compound  symmetry  method  result
intermetallic Ti$_2$AgAl$_3$  R-3m, no. 166  r2SCAN  EFG tensor eigenvalue V$_{zz}$ for Al 0.47 ×10²¹ V/m²; η$_Q$(Al) 0.64; abs(C$_Q$) for Al 1.65 MHz; highest NQR transition frequency for Al 0.465 MHz
intermetallic MgPt$_2$Au  I4/mmm, no. 139  r2SCAN  N(E$_F$) including spin-orbit coupling 0.42 per eV per atom
Cr$_2$Ti$_4$C$_3$As$_3$  C2/c, no. 15  r2SCAN  resistivity × MFP, worst axis 38.5 ×10⁻¹⁶ Ω m²
C$_7$H$_7$Cl$_2$NO$_2$S  P-1, no. 2  r²SCAN+rVV10  energy spacing of the two uppermost valence bands 0.01 eV
intermetallic NiRhIrPd  P4mm, no. 99  r2SCAN  3d orbital population per Ni atom (occupied states) 8.7; band center ε_3d − E$_F$ of occupied Ni states -1.98 eV; 4d orbital population per Rh atom (occupied states) 8.2; band center ε_4d − E$_F$ of occupied Rh states -3.00 eV; 5d orbital population per Ir atom (occupied states) 7.8; band center ε_5d − E$_F$ of occupied Ir states -3.85 eV
intermetallic Ca$_3$Pd$_8$Bi  R3m, no. 160  r2SCAN  spectral width of the hyperbolic regime 0.00 eV; mean interband ε″ (800–2500 nm) 37
KGePo$_3$  P-1, no. 2  r²SCAN+rVV10  abs(C$_Q$) for Ge 25.0 MHz; highest NQR transition frequency for Ge 4.04 MHz
NaBeGaCl$_4$ (sodium beryllium gallium chloride)  P2$_1$/m, no. 11  r2SCAN  4s orbital population per Ga atom (occupied states) 1.9; barycentre of the filled part of the Ga 4s band referenced to the valence band edge E$_v$ -2.22 eV; 4p orbital population per Ga atom (occupied states) 0.7; 3p orbital population per Cl atom (occupied states) 5.5; barycentre of the filled part of the Cl 3p band referenced to the valence band edge E$_v$ -2.09 eV
BiCd$_2$ZrO$_6$ (bismuth cadmium zirconium oxide)  R3, no. 146  r2SCAN  net spin magnetic moment including spin–orbit interaction 0.90 μB per formula unit
GeTeSe  C2/m, no. 12  r²SCAN+rVV10  plasma frequency 2.65 eV; rms electron group velocity at E$_F$ 3.94 ×10⁵ m/s; product of electrical resistivity ρ and carrier mean free path λ 34.3 ×10⁻¹⁶ Ω m²; lowest plasma frequency ω$_p$ 1.73 eV; maximum Drude plasma frequency 3.36 eV; figure of merit ρλ along the optimal transport axis 26.8 ×10⁻¹⁶ Ω m²
NaLa$_2$C$_3$O$_9$F  P-6m2, no. 187  r2SCAN  5d orbital population per La atom (occupied states) 1.1; barycentre of the filled part of the La 5d band referenced to the valence band edge E$_v$ -4.15 eV; 4f orbital population per La atom (occupied states) 0.2; barycentre of the filled part of the La 4f band referenced to the valence band edge E$_v$ -2.94 eV; 2p orbital population per C atom (occupied states) 1.4; barycentre of the filled part of the C 2p band referenced to the valence band edge E$_v$ -6.47 eV
AlHf$_4$GeN$_2$  P-6m2, no. 187  r2SCAN  ε″ (interband, 0.5 eV) 48; ε″ (interband, 0.75 eV) 48; ε″ (interband, 1 eV) 34; ε″ (interband, 1.25 eV) 27; ε″ (interband, 1.5 eV) 24; ε″ (interband, 2 eV) 16